Computed values

- Pb3S2Se [P-3m1, no. 164]: GGA-PBEsol atomic volume 26.6 Å³ per atom